First-principles data

monoclinic Fr2Ga2Sb2O (space group C2/m, No. 12); PBEsol; Debye temperature from elastic constants: 163.5 K
orthorhombic Mo5RuPtAl (space group Pmm2, No. 25); PBEsol; Debye temperature from elastic constants: 444.3 K
orthorhombic HfTaNiSi3 (space group Amm2, No. 38); HSE12s; Debye temperature from elastic constants: 392.0 K
hexagonal RbCuS (space group P63/mmc, No. 194); LDA; Debye temperature from elastic constants: 305.3 K
orthorhombic KAuS2 (space group Pmmm, No. 47); PBEsol; Debye temperature from elastic constants: 157.6 K
tetragonal InGa3P2As2 (space group P-4m2, No. 115); PBEsol; Debye temperature from elastic constants: 338.1 K
monoclinic Na2Ag3Br5 (space group C2/m, No. 12); PBEsol; Debye temperature from elastic constants: 169.3 K
tetragonal Cs2MgI2Cl2 (space group I4/mmm, No. 139); PET-OMAD-S (machine-learned potential); Debye temperature from elastic constants: 116.9 K
tetragonal SrCaLa4C2Sn2 (space group I4/mmm, No. 139); PET-OMAD-S (machine-learned potential); Debye temperature from elastic constants: 268.6 K
TaMoW6 (space group Cmmm); PBEsol; Debye temperature from elastic constants: 378.1 K
Al4NP2As (space group P-4m2); LDA; Debye temperature from elastic constants: 531.7 K
monoclinic Hg5SSeTe3 (space group Cm, No. 8); SevenNet-0 (machine-learned potential); Debye temperature from elastic constants: 109.0 K
orthorhombic SiO2 (space group Pna21, No. 33); r2SCAN; Debye temperature from elastic constants: 525.1 K [observed: SiO2 (hexagonal): Debye temperature 602 K (from elastic constants)]
triclinic MgAl2SeS2Te (space group P1, No. 1); PBEsol; Debye temperature from elastic constants: 269.5 K
chalcopyrite ZnSiN2; BEEF-vdW; Debye temperature from elastic constants: 752.7 K
CaMgTe2 (space group R-3m); PBEsol; Debye temperature from elastic constants: 259.0 K
Ni6TaSb (space group Cmmm); PBEsol; Debye temperature from elastic constants: 393.1 K
orthorhombic ordered Zr0.5Ti0.5Si (space group Pmn21, No. 31); PBEsol; Debye temperature from elastic constants: 585.9 K
orthorhombic HfNb3N4 (space group Pmm2, No. 25); PBEsol; Debye temperature from elastic constants: 660.9 K
orthorhombic Al3P2As (space group Pmn21, No. 31); PET-OMAD-S (machine-learned potential); Debye temperature from elastic constants: 451.6 K
In3Ga2AsP4 (space group Imm2); PET-MAD-S 1.6 (machine-learned potential); Debye temperature from elastic constants: 320.3 K
hexagonal CaZn2O3 (space group P63mc, No. 186); PBEsol; Debye temperature from elastic constants: 319.3 K
monoclinic In2Al3P4Sb (space group Cm, No. 8); MACE-MPA-0 (machine-learned potential); Debye temperature from elastic constants: 342.1 K
Y3GaSe2 (space group Immm); HSE03; Debye temperature from elastic constants: 326.2 K
tetragonal HgZn4SSe4 (space group I-4m2, No. 119); PBEsol; Debye temperature from elastic constants: 245.3 K
CsHgBrICl (space group P21/m); PET-MAD-S 1.6 (machine-learned potential); Debye temperature from elastic constants: 83.54 K
hcp Ba (space group P63/mmc, No. 194), input structure: Cmcm, No. 63; PET-OMAD-S (machine-learned potential); Debye temperature from elastic constants: 89.76 K [observed: Ba (Im-3m): Debye temperature 110 K (low temperature)]
trigonal ZrVMo (space group P3m1, No. 156); PBEsol; Debye temperature from elastic constants: 277.7 K
tetragonal ordered PdIn0.5Ga0.5 (space group P4/mmm, No. 123); HSE06; Debye temperature from elastic constants: 260.2 K
orthorhombic Ga3AlSb2As2 (space group Pmm2, No. 25); PET-MAD-S 1.6 (machine-learned potential); Debye temperature from elastic constants: 291.5 K
orthorhombic In2STe2 (space group Imm2, No. 44); PBEsol; Debye temperature from elastic constants: 161.7 K
orthorhombic La2S2Te (space group Immm, No. 71); PBEsol; Debye temperature from elastic constants: 177.4 K